First-principles data

* MgZn2Al2 (I4/mmm, No. 139): TM (remark: doubtful: the cell isn't fully relaxed) electronic density of states near the Fermi level (within about 0.4 eV) 0.299 states/eV per atom
* ordered BaAu3Si0.5Ge0.5 (P4mm, No. 99): AM05 electronic density of states near the Fermi level (within about 0.4 eV) 0.415 states/eV per atom
* ordered RhNiAs0.5P0.5 (P4mm, No. 99), cobalt atom occupying an arsenic lattice site (CoAs), 1 in 4: HISS electronic density of states near the Fermi level (within about 0.4 eV) 0.197 states/eV per atom, spin polarisation near the Fermi level -14.74 %, net magnetic moment of the simulation cell (spin only) 4.15 μ_B, max. atomic spin moment ms 2.697 μ_B
* XA-type Mn2CoGa, cadmium atom occupying a manganese lattice site (CdMn) (next to 4 Co and 4 Mn), 1 in 16: r²SCAN electronic density of states near the Fermi level (within about 0.4 eV) 0.440 states/eV per atom, spin polarisation near the Fermi level -8.43 %, net magnetic moment of the simulation cell (spin only) 62.14 μ_B, max. atomic spin moment ms 3.704 μ_B
* BaCaZnIn (F-43m, No. 216): HSE electronic density of states near the Fermi level (within about 0.4 eV) 0.635 states/eV per atom
* CaZnIn (P31m, No. 157), gallium atom occupying a zinc lattice site (GaZn), 1 in 9: BEEF-vdW electronic density of states near the Fermi level (within about 0.4 eV) 0.546 states/eV per atom
* Ti2NbRu6Al3 (P-3m1, No. 164), manganese atom occupying a niobium lattice site (MnNb), 1 in 4: GGA-PBEsol electronic density of states near the Fermi level (within about 0.4 eV) 0.723 states/eV per atom, spin polarisation near the Fermi level 0.09 %, max. atomic spin moment ms 2.527 μ_B
* Co2NiCuAl4 (Amm2, No. 38), neutral aluminum vacancy (VAl) (site 1 of 2), 32-atom cell: r²SCAN electronic density of states near the Fermi level (within about 0.4 eV) 0.509 states/eV per atom
* Sc2PdAu (P4/mmm, No. 123), neutral scandium-on-gold antisite defect (ScAu), 32-atom cell: HSE electronic density of states near the Fermi level (within about 0.4 eV) 0.526 states/eV per atom
* Ba2MgAl3Ge4 (P-4m2, No. 115), neutral germanium vacancy (VGe) (site 2 of 3), 30-atom cell: BLYP electronic density of states near the Fermi level (within about 0.4 eV) 0.267 states/eV per atom
* HfRhP (P31m): HSE electronic density of states near the Fermi level (within about 0.4 eV) 0.322 states/eV per atom
* Au5Cu (P-62m, No. 189), neutral oxygen in an interstitial position (O_i), 36-atom cell: r²SCAN (remark: doubtful) electronic density of states near the Fermi level (within about 0.4 eV) 0.320 states/eV per atom
* HfTiMoNi (F-43m, No. 216): HSE electronic density of states near the Fermi level (within about 0.4 eV) 0.422 states/eV per atom
* Magnéli phase Ti8O15, fluorine atom occupying an oxygen lattice site (FO) (site 14 of 15), 1 in 30: GGA-PBEsol electronic density of states near the Fermi level (within about 0.4 eV) 0.532 states/eV per atom, spin polarisation near the Fermi level 10.98 %, net magnetic moment of the simulation cell (spin only) 1.566 μ_B, max. atomic spin moment ms 0.203 μ_B
* ZrTa5Mo6 (Immm, No. 71): BLYP electronic density of states near the Fermi level (within about 0.4 eV) 0.873 states/eV per atom
* Hf5TaRu6 (Immm, No. 71), neutral hafnium vacancy (VHf) (site 3 of 3), 24-atom cell: GGA-PBEsol electronic density of states near the Fermi level (within about 0.4 eV) 0.286 states/eV per atom
* ordered Hf0.25Zr0.25Ti0.5N (P4mm, No. 99), niobium atom occupying a titanium lattice site (NbTi) (site 2 of 2), 1 in 8: r2SCAN+SOC electronic density of states near the Fermi level (within about 0.4 eV) 0.378 states/eV per atom
* ZrMnZn4 (F-43m, No. 216): GGA-PBEsol electronic density of states near the Fermi level (within about 0.4 eV) 0.416 states/eV per atom, spin polarisation near the Fermi level -74.23 %, max. atomic spin moment ms 2.125 μ_B
* Nb8MnReMo2 (C2/m): optPBE-vdW electronic density of states near the Fermi level (within about 0.4 eV) 0.682 states/eV per atom
* NiNb2S6 (C2/m), neutral Nb vacancy, 27-atom cell: r2SCAN+rVV10 electronic density of states near the Fermi level (within about 0.4 eV) 0.268 states/eV per atom
* BaAu11Zn (C2/m, No. 12), indium atom occupying a gold lattice site (InAu) (next to 8 Au and 2 Zn), 4.55% In: BEEF-vdW electronic density of states near the Fermi level (within about 0.4 eV) 0.275 states/eV per atom
* Cu2VSe4 (P-42m, No. 111): vdW-DF electronic density of states near the Fermi level (within about 0.4 eV) 0.634 states/eV per atom
* NbWIr3Co3 (Amm2), Cu substituting for Ir (site 1 of 2), 1 in 12: r²SCAN electronic density of states near the Fermi level (within about 0.4 eV) 0.524 states/eV per atom, spin polarisation near the Fermi level -9.01 %, net magnetic moment of the simulation cell (spin only) 10.9 μ_B, max. atomic spin moment ms 1.462 μ_B
* Mg5Pd4Sn (P4/mmm, No. 123), indium atom occupying a magnesium lattice site (InMg) (site 3 of 3), 1 in 20: OFR2 electronic density of states near the Fermi level (within about 0.4 eV) 0.329 states/eV per atom
* Ba2AgIn7 (P-4m2, No. 115), neutral indium vacancy (VIn) (site 3 of 5), 30-atom cell: r2SCAN+SOC electronic density of states near the Fermi level (within about 0.4 eV) 0.376 states/eV per atom
* La2Ir5Ni5 (Pmmm, No. 47), cobalt atom occupying an iridium lattice site (CoIr) (next to 4 Ir and 4 Ni), 1 in 10: GGA-PBEsol electronic density of states near the Fermi level (within about 0.4 eV) 1.028 states/eV per atom
* BaRhAl6 (P4/mmm, No. 123): HSE electronic density of states near the Fermi level (within about 0.4 eV) 0.310 states/eV per atom
* La2Pt4InSi3 (P-4m2, No. 115), neutral platinum vacancy (VPt) (site 2 of 3), 30-atom cell: GGA-PBEsol electronic density of states near the Fermi level (within about 0.4 eV) 0.513 states/eV per atom
* CrMoRu6 (P-6m2, No. 187): LAK electronic density of states near the Fermi level (within about 0.4 eV) 1.052 states/eV per atom
* SrPtZn (P4/nmm, No. 129), neutral strontium vacancy (VSr), 24-atom cell: GGA-PBEsol electronic density of states near the Fermi level (within about 0.4 eV) 0.347 states/eV per atom
* HfZrTi4N6 (P3m1), F substituting for N (site 2 of 6), 1 in 24: GGA-PBEsol electronic density of states near the Fermi level (within about 0.4 eV) 0.399 states/eV per atom
* LaScCu4 (Cmmm, No. 65): r2SCAN+rVV10 electronic density of states near the Fermi level (within about 0.4 eV) 0.657 states/eV per atom